DFT results

## amorphous In-Zn-O with In:Zn = 2:1, O atom (bonded to 1 In and 3 Zn at 1.96 to 2.08 Å), melt-quench model no. 8, without defects
r2SCAN results
remark: such values missed their lab check; a learned potential made the glass
quadrupole coupling C_Q of ¹⁷O: -1.75 MHz
field-gradient asymmetry η: 0.87

## amorphous 1:4:1 indium-gallium-zinc oxide, O atom (neighbours Ga at 1.84 Å (which has 4 O), Ga at 1.95 Å (5 O), Ga at 2.06 Å (5 O); 3.13 Å from the defect) at an O vacancy (charge 0; the missing O was bonded to 1 In, 1 Ga and 1 Zn; nearest metals Ga at 1.5 Å, In at 1.6 Å, Zn at 2.2 Å, Ga at 3.3 Å and Ga at 3.6 Å)
HSE06 on r²SCAN geometries results
remark: such values missed their lab check; a learned potential made the glass
quadrupole coupling C_Q of ¹⁷O: 4.54 MHz
field-gradient asymmetry η: 0.32

## amorphous Ga-Zn oxide (Ga:Zn = 2:1), O atom (bonded to 2 Ga and 1 Zn; 2.64 Å from the defect) at an O vacancy (charge 0; the missing O was bonded to 2 Ga and 1 Zn; nearest metals Zn at 1.5 Å, Ga at 1.6 Å, Ga at 1.8 Å, Ga at 3.1 Å and Ga at 3.3 Å)
HSE06 on r²SCAN geometries results
remark: such values missed their lab check; a learned potential made the glass
quadrupole coupling C_Q of ¹⁷O: -5.89 MHz

## amorphous Ga2O3 (a-Ga2O3), O atom (bonded to 3 Ga at 1.85 to 1.97 Å), melt-quench model no. 5, without defects
r2SCAN results
remark: such values missed their lab check; a learned potential made the glass
quadrupole coupling C_Q of ¹⁷O: 5.06 MHz
field-gradient asymmetry η: 0.47

## amorphous Ga-Zn oxide (Ga:Zn = 1:2), O atom (bonded to 1 Ga and 2 Zn at 1.81 to 1.98 Å), defect-free, quenched sample 3
r2SCAN results
remark: such values missed their lab check; a learned potential made the glass; the sign means little, as η is near 1
quadrupole coupling C_Q of ¹⁷O: 4.80 MHz
field-gradient asymmetry η: 0.95

## amorphous In-Ga-O with In:Ga = 1:2, O atom (bonded to 1 In and 2 Ga; 2.74 Å from the defect) at interstitial H (charge -1; as H on metal; nearest metals Ga at 1.7 Å, In at 1.9 Å, In at 2.4 Å, Ga at 2.9 Å and Ga at 3.4 Å)
r2SCAN results
remark: such values missed their lab check; a learned potential made the glass; usually not the lowest form at this charge
quadrupole coupling C_Q of ¹⁷O: 5.45 MHz
field-gradient asymmetry η: 0.35

## amorphous 2:3:1 indium-gallium-zinc oxide, O atom (bonded to 1 Ga and 2 Zn; 3.79 Å from the defect) at an O vacancy holding one H (charge +1; as H on metal; the missing O was bonded to 2 Ga and 1 Zn; nearest metals Ga at 1.7 Å, Ga at 1.7 Å, Zn at 2.6 Å, Ga at 3.5 Å and Zn at 3.5 Å)
r2SCAN results
remark: such values missed their lab check; a learned potential made the glass; includes a lasting rearrangement of the glass
quadrupole coupling C_Q of ¹⁷O: -2.95 MHz
field-gradient asymmetry η: 0.65

## amorphous Ga-Zn-O with Ga:Zn = 1:5, O atom (bonded to 4 Zn; 3.11 Å from the defect) at interstitial H (charge -1; as a hydroxyl; nearest metals Zn at 2.4 Å, Zn at 2.4 Å, Zn at 2.5 Å, Ga at 2.6 Å and Zn at 2.8 Å)
r2SCAN results
remark: such values missed their lab check; a learned potential made the glass; metals trap two of the electrons, and in HSE06 such forms are almost never as stable as charge +1
quadrupole coupling C_Q of ¹⁷O: 2.66 MHz
field-gradient asymmetry η: 0.58